* interstitial C near the interface of nitrided SiO2 on 4H-SiC(11-20), 0.9 Å into the 4H-SiC from interface 2, bonded to 1 O at charge +2, bonded to 1 N + 3 Si at charge -2: HSE (remark: one site in one model; includes a wider rearrangement of the stack; this method missed its lab check) effective correlation energy U_eff at charge state -1 0.22 eV